Simulation summary

r²SCAN+rVV10 run on polar orthorhombic (Pca21) ZrO2 with Sc on 6.25% of the cation sites and Cl on 3.12% of the anion sites, stress-free, one quasi-random Zr30Sc2O62Cl2 cell, single domain, axis 1 the long one and 3 along the polarization as counted from fluorite (remark: not checked against measurements) finished: elastic modulus C44 = 81 GPa, elastic modulus C55 = 83 GPa, elastic modulus C66 = 117 GPa
HSE run on cation-codoped polar orthorhombic ZrO2 containing Si (3.12% of cation sites) and Ce (3.12% of cation sites), no applied stress, random alloy modelled by one Zr30SiCeO64 SQS, single-domain, axis convention: 1 the longest axis, 3 parallel to P on the fluorite-referenced branch (remark: not checked against measurements) finished: elastic modulus C44 = 77 GPa, elastic modulus C55 = 59 GPa, elastic modulus C66 = 101 GPa
r²SCAN+rVV10 run on polar Pca2₁ phase of ZrO2 with 12.5 cat.% Gd and compensating vacancies on 3.12% of O sites, Zr28Gd4O62 SQS (one configuration), (001) film, in-plane strain +2% biaxial, single domain, long axis labelled 1, polarization axis labelled 3 with its sense taken from the fluorite parent (remark: not checked against measurements; a more distorted form of the stress-free polar phase is lower) finished: elastic modulus C44 = 69 GPa, elastic modulus C55 = 55 GPa, elastic modulus C66 = 83 GPa
HSE run on polar orthorhombic (Pca21) Hf0.5Zr0.5O2 with La on 3.12% of the cation sites and P on 3.12% of the cation sites, stress-free, one quasi-random Hf15Zr15LaPO64 cell, single domain, axis 1 the long one and 3 along the polarization as counted from fluorite (remark: not checked against measurements) finished: elastic modulus C44 = 86 GPa, elastic modulus C55 = 69 GPa, elastic modulus C66 = 108 GPa
HSE run on polar orthorhombic (Pca21) Hf0.75Zr0.25O2 with Ga on 12.5% of the cation sites and compensating vacancies on 3.12% of the O sites, stress-free, one quasi-random Hf21Zr7Ga4O62 cell, single domain, axis 1 the long one and 3 along the polarization as counted from fluorite (remark: not checked against measurements; the polar phase is strongly distorted) finished: elastic modulus C44 = 73 GPa, elastic modulus C55 = 49 GPa, elastic modulus C66 = 82 GPa
GGA-PBEsol run on polar orthorhombic (Pca21) Hf0.5Zr0.5O2 with Mg on 3.12% of the cation sites, compensating vacancies on 1.56% of the O sites and uncompensated vacancies on 1.56% of the O sites, stress-free, one quasi-random Zr16Hf15MgO62 cell, single domain, axis 1 the long one and 3 along the polarization as counted from fluorite (remark: not checked against measurements) finished: elastic modulus C44 = 74 GPa, elastic modulus C55 = 76 GPa, elastic modulus C66 = 115 GPa
r²SCAN+rVV10 run on cation-codoped polar orthorhombic HfO2 containing Ba (6.25% of cation sites) and W (6.25% of cation sites), no applied stress, random alloy modelled by one Hf28Ba2W2O64 SQS, single-domain, axis convention: 1 the longest axis, 3 parallel to P on the fluorite-referenced branch (remark: not checked against measurements) finished: elastic modulus C44 = 85 GPa, elastic modulus C55 = 76 GPa, elastic modulus C66 = 111 GPa
r²SCAN run on polar Pca2₁ phase of Hf0.25Zr0.75O2 with 6.25 cat.% Sr and compensating vacancies on 3.12% of O sites, no applied stress, random alloy modelled by one Zr23Hf7Sr2O62 SQS, single-domain, axis convention: 1 the longest axis, 3 parallel to P on the fluorite-referenced branch (remark: not checked against measurements) finished: elastic modulus C44 = 82 GPa, elastic modulus C55 = 69 GPa, elastic modulus C66 = 97 GPa
r²SCAN+rVV10 run on polar Pca2₁ phase of ZrO2 with 6.25 cat.% Y and H on 3.12% of anion sites, no applied stress, random alloy modelled by one Zr30Y2O62H2 SQS, single-domain, axis convention: 1 the longest axis, 3 parallel to P on the fluorite-referenced branch (remark: not checked against measurements) finished: elastic modulus C44 = 84 GPa, elastic modulus C55 = 83 GPa, elastic modulus C66 = 117 GPa
DFT-LDA run on polar Pca2₁ phase of ZrO2 with 6.25 cat.% Nd and compensating vacancies on 1.56% of O sites, Zr30Nd2O63 SQS (one configuration), (111) film, in-plane strain -2% biaxial, single domain, long axis labelled 1, polarization axis labelled 3 with its sense taken from the fluorite parent (remark: not checked against measurements) finished: elastic modulus C44 = 66 GPa, elastic modulus C55 = 59 GPa, elastic modulus C66 = 88 GPa
r²SCAN run on Sn-alloyed polar Pca2₁ ZrO2 with Sn on 6.25% of cation sites, Zr30Sn2O64 SQS (one configuration), (111) film, in-plane strain +2% biaxial, single domain, long axis labelled 1, polarization axis labelled 3 with its sense taken from the fluorite parent (remark: not checked against measurements) finished: elastic modulus C44 = 79 GPa, elastic modulus C55 = 46 GPa, elastic modulus C66 = 93 GPa
DFT-LDA run on cation-codoped polar orthorhombic HfO2 containing Al (12.5% of cation sites) and Mo (6.25% of cation sites), no applied stress, random alloy modelled by one Hf26Al4Mo2O64 SQS, single-domain, axis convention: 1 the longest axis, 3 parallel to P on the fluorite-referenced branch (remark: not checked against measurements) finished: elastic modulus C44 = 76 GPa, elastic modulus C55 = 67 GPa, elastic modulus C66 = 112 GPa
r²SCAN run on polar Pca2₁ phase of ZrO2 with 3.12 cat.% Y and H on 1.56% of anion sites, no applied stress, random alloy modelled by one Zr31YO63H SQS, single-domain, axis convention: 1 the longest axis, 3 parallel to P on the fluorite-referenced branch (remark: not checked against measurements) finished: elastic modulus C44 = 84 GPa, elastic modulus C55 = 81 GPa, elastic modulus C66 = 117 GPa
GGA-PBEsol run on polar orthorhombic Hf0.5Zr0.5O2 (No. 29) with 1.56% of the anions replaced by C and 1.56% of the O sites vacant to balance charge, no applied stress, random alloy modelled by one Hf16Zr16CO62 SQS, single-domain, axis convention: 1 the longest axis, 3 parallel to P on the fluorite-referenced branch (remark: not checked against measurements) finished: elastic modulus C44 = 78 GPa, elastic modulus C55 = 77 GPa, elastic modulus C66 = 110 GPa
HSE run on polar orthorhombic (Pca21) Hf0.25Zr0.75O2 with La on 6.25% of the cation sites and compensating vacancies on 1.56% of the O sites, stress-free, one quasi-random Zr23Hf7La2O63 cell, single domain, axis 1 the long one and 3 along the polarization as counted from fluorite (remark: not checked against measurements) finished: elastic modulus C44 = 85 GPa, elastic modulus C55 = 70 GPa, elastic modulus C66 = 105 GPa
r²SCAN run on polar o-phase HfO2 (Pca21, No. 29) with S at an anion-site fraction of 1.56%, zero stress, Hf32O63S supercell, single domain, axis 1 ∥ long axis, axis 3 ∥ P (fluorite reference) (remark: not checked against measurements) finished: elastic modulus C44 = 93 GPa, elastic modulus C55 = 92 GPa, elastic modulus C66 = 133 GPa
GGA-PBEsol run on cation-codoped polar orthorhombic HfO2 containing Ca (3.12% of cation sites) and W (3.12% of cation sites), no applied stress, random alloy modelled by one Hf30CaWO64 SQS, single-domain, axis convention: 1 the longest axis, 3 parallel to P on the fluorite-referenced branch (remark: not checked against measurements) finished: elastic modulus C44 = 87 GPa, elastic modulus C55 = 87 GPa, elastic modulus C66 = 127 GPa